DFT results

H interstitial in low-density amorphous InGaZnO₄ (4.75 g/cm³), 168-atom cell, configuration 4 by r²SCAN + transition-state theory (remark: a learned potential made the glass; the activation energy is too high, to judge by measurements) -> log10 of the defect's diffusivity in cm²/s (at 100 °C, Fermi level at the conduction band minimum, with trapping at charge -1) -15.8, log10 of the defect's diffusivity in cm²/s (at 200 °C, Fermi level at the conduction band minimum, with trapping at charge -1) -12.8, log10 of the defect's diffusivity in cm²/s (at 300 °C, Fermi level at the conduction band minimum, with trapping at charge -1) -10.9, log10 of the defect's diffusivity in cm²/s (at 400 °C, Fermi level at the conduction band minimum, with trapping at charge -1) -9.5
missing oxygen atom in amorphous In-Ga-Zn oxide with In, Ga and Zn in the atomic ratio 5:1:6, 162-atom cell, configuration 3 by HSE06 (relaxed in HSE06) + transition-state theory with r²SCAN prefactors (remark: a learned potential made the glass; not checked against measurements; corrected for the glass's own relaxation) -> log10 of the defect's diffusivity in cm²/s (charge +2, at 100 °C) -22.7
hydrogen interstitial (H_i) in a-In-Ga-Zn-O with In:Ga:Zn = 1:4:1, mean value over samples by HSE06 + transition-state theory with r²SCAN prefactors (remark: a learned potential made the glass; the activation energy is too high, to judge by measurements) -> log10 of the defect's diffusivity in cm²/s (charge +1, at 100 °C) -19.7
an O vacancy in amorphous In2O3, mean over samples by r²SCAN + transition-state theory (remark: a learned potential made the glass; not checked against measurements; some of HISS's saddles weren't converged) -> log10 of the defect's diffusivity in cm²/s (at 100 °C, Fermi level at the conduction band minimum, with trapping at charge 0) -16.5
hydrogen interstitial (H_i) in a-In-Ga-Zn-O with In:Ga:Zn = 2:3:1, 174-atom cell, configuration 3 by DD-PBE0 + transition-state theory with r²SCAN prefactors (remark: a learned potential made the glass; the activation energy is too high, to judge by measurements) -> log10 of the defect's diffusivity in cm²/s (at 100 °C, Fermi level at the conduction band minimum, with trapping at charge -1) -17.8
hydrogen interstitial (H_i) in a-In-Al-Zn-O with In:Al:Zn = 3:1:2, 154-atom cell, configuration 4 by r²SCAN + transition-state theory (remark: a learned potential made the glass; the activation energy is too high, to judge by measurements on In-Ga-Zn oxides) -> log10 of the defect's diffusivity in cm²/s (charge +1, at 100 °C) -20.7, log10 of the defect's diffusivity in cm²/s (charge +1, at 200 °C) -16.9, log10 of the defect's diffusivity in cm²/s (charge +1, at 300 °C) -14.4, log10 of the defect's diffusivity in cm²/s (charge +1, at 400 °C) -12.6
hydrogen interstitial (H_i) in a-In-Ga-Zn-O with In:Ga:Zn = 2:2:1, 168-atom cell, configuration 2 by HISS + transition-state theory with r²SCAN prefactors (remark: a learned potential made the glass; the activation energy is too high, to judge by measurements) -> log10 of the defect's diffusivity in cm²/s (charge +1, at 100 °C) -23.4, log10 of the defect's diffusivity in cm²/s (charge +1, at 200 °C) -18.5, log10 of the defect's diffusivity in cm²/s (charge +1, at 300 °C) -15.3
H_i in a-In-Ga-O (In:Ga = 1:1), mean value over samples by DD-PBE0 + transition-state theory with r²SCAN prefactors (remark: a learned potential made the glass; the activation energy is too high, to judge by measurements) -> log10 of the defect's diffusivity in cm²/s (at 100 °C, Fermi level at the conduction band minimum, with trapping at charge -1) -20.3, log10 of the defect's diffusivity in cm²/s (at 200 °C, Fermi level at the conduction band minimum, with trapping at charge -1) -16.2
interstitial H in amorphous In-Ga-Zn oxide (In:Ga:Zn = 5:1:3), 168-atom sample no. 4 by HSE06 (relaxed in HSE06) + transition-state theory with r²SCAN prefactors (remark: a learned potential made the glass; the activation energy is too high, to judge by measurements) -> log10 of the defect's diffusivity in cm²/s (charge +1, at 100 °C) -16.9, log10 of the defect's diffusivity in cm²/s (charge +1, at 200 °C) -14.0, log10 of the defect's diffusivity in cm²/s (charge +1, at 300 °C) -12.1, log10 of the defect's diffusivity in cm²/s (charge +1, at 400 °C) -10.8
H_i in a-Ga-Zn-O (Ga:Zn = 1:2), 156-atom cell, configuration 5 by HISS + transition-state theory with r²SCAN prefactors (remark: a learned potential made the glass; the activation energy is too high, to judge by measurements) -> log10 of the defect's diffusivity in cm²/s (at 100 °C, Fermi level at the conduction band minimum, with trapping at charge -1) -26.9, log10 of the defect's diffusivity in cm²/s (at 200 °C, Fermi level at the conduction band minimum, with trapping at charge -1) -21.8, log10 of the defect's diffusivity in cm²/s (at 300 °C, Fermi level at the conduction band minimum, with trapping at charge -1) -18.4, log10 of the defect's diffusivity in cm²/s (at 400 °C, Fermi level at the conduction band minimum, with trapping at charge -1) -16.0
interstitial H in amorphous Ga2O3, 180-atom sample no. 3 by HSE06 + transition-state theory with r²SCAN prefactors (remark: a learned potential made the glass; the activation energy is too high, to judge by measurements) -> log10 of the defect's diffusivity in cm²/s (charge +1, at 100 °C) -14.4, log10 of the defect's diffusivity in cm²/s (charge +1, at 200 °C) -11.8, log10 of the defect's diffusivity in cm²/s (charge +1, at 300 °C) -10.2, log10 of the defect's diffusivity in cm²/s (charge +1, at 400 °C) -9.1
missing oxygen atom in amorphous In-Ga-Zn oxide with In, Ga and Zn in the atomic ratio 3:1:1, 168-atom cell, configuration 6 by HSE06 + transition-state theory with r²SCAN prefactors (remark: a learned potential made the glass; not checked against measurements) -> log10 of the defect's diffusivity in cm²/s (charge +2, at 100 °C) -22.8
H_i in a-Ga-Zn-O (Ga:Zn = 2:1), 168-atom cell, configuration 1 by r²SCAN + transition-state theory (remark: a learned potential made the glass; the activation energy is too high, to judge by measurements) -> log10 of the defect's diffusivity in cm²/s (at 100 °C, Fermi level at the conduction band minimum, with trapping at charge -1) -15.7, log10 of the defect's diffusivity in cm²/s (at 200 °C, Fermi level at the conduction band minimum, with trapping at charge -1) -12.7
hydrogen interstitial (H_i) in a-In-Ga-Zn-O with In:Ga:Zn = 4:1:1, mean value over samples by HISS + transition-state theory with r²SCAN prefactors (remark: a learned potential made the glass; the activation energy is too high, to judge by measurements) -> log10 of the defect's diffusivity in cm²/s (at 100 °C, Fermi level at the conduction band minimum, with trapping at charge -1) -20.8, log10 of the defect's diffusivity in cm²/s (at 200 °C, Fermi level at the conduction band minimum, with trapping at charge -1) -16.7, log10 of the defect's diffusivity in cm²/s (at 300 °C, Fermi level at the conduction band minimum, with trapping at charge -1) -14.0
hydrogen interstitial (H_i) in a-In-Ga-Zn-O with In:Ga:Zn = 2:1:2, mean value over samples by DD-PBE0 + transition-state theory with r²SCAN prefactors (remark: a learned potential made the glass; the activation energy is too high, to judge by measurements) -> log10 of the defect's diffusivity in cm²/s (at 100 °C, Fermi level at the conduction band minimum, with trapping at charge -1) -18.2
H_i in a-In-Si-O (In:Si = 14:1), 152-atom cell, configuration 6 by DD-PBE0 + transition-state theory with r²SCAN prefactors (remark: a learned potential made the glass; the activation energy is too high, to judge by measurements on In-Ga-Zn oxides) -> log10 of the defect's diffusivity in cm²/s (charge +1, at 100 °C) -18.8, log10 of the defect's diffusivity in cm²/s (charge +1, at 200 °C) -15.1, log10 of the defect's diffusivity in cm²/s (charge +1, at 300 °C) -12.7, log10 of the defect's diffusivity in cm²/s (charge +1, at 400 °C) -11.0
oxygen vacancy in amorphous indium–gallium oxide (In:Ga atomic ratio 1:5), 180-atom cell, configuration 6 by r²SCAN + transition-state theory (remark: a learned potential made the glass; not checked against measurements; corrected for the glass's own relaxation) -> log10 of the defect's diffusivity in cm²/s (at 200 °C, Fermi level at the conduction band minimum, with trapping at charge 0) -21.4, log10 of the defect's diffusivity in cm²/s (at 300 °C, Fermi level at the conduction band minimum, with trapping at charge 0) -17.8, log10 of the defect's diffusivity in cm²/s (at 400 °C, Fermi level at the conduction band minimum, with trapping at charge 0) -15.3
hydrogen interstitial (H_i) in a-In-Ga-Zn-O with In:Ga:Zn = 1:2:1, 171-atom cell, configuration 3 by r²SCAN + transition-state theory (remark: a learned potential made the glass; the activation energy is too high, to judge by measurements) -> log10 of the defect's diffusivity in cm²/s (charge +1, at 100 °C) -17.8
interstitially incorporated H in amorphous In–Ga–Sn–Zn–O (atomic ratio In:Ga:Sn:Zn = 2:1:1:2), 145-atom cell, configuration 3 by HISS + transition-state theory with r²SCAN prefactors (remark: a learned potential made the glass; the activation energy is too high, to judge by measurements on In-Ga-Zn oxides) -> log10 of the defect's diffusivity in cm²/s (at 100 °C, Fermi level at the conduction band minimum, with trapping at charge -1) -16.9, log10 of the defect's diffusivity in cm²/s (at 200 °C, Fermi level at the conduction band minimum, with trapping at charge -1) -13.6, log10 of the defect's diffusivity in cm²/s (at 300 °C, Fermi level at the conduction band minimum, with trapping at charge -1) -11.4, log10 of the defect's diffusivity in cm²/s (at 400 °C, Fermi level at the conduction band minimum, with trapping at charge -1) -9.9
an O vacancy in amorphous In-Ga oxide (In:Ga = 3:1), 180-atom sample no. 6 by DD-PBE0 + transition-state theory with r²SCAN prefactors (remark: a learned potential made the glass; not checked against measurements; corrected for the glass's own relaxation) -> log10 of the defect's diffusivity in cm²/s (charge +2, at 100 °C) -17.6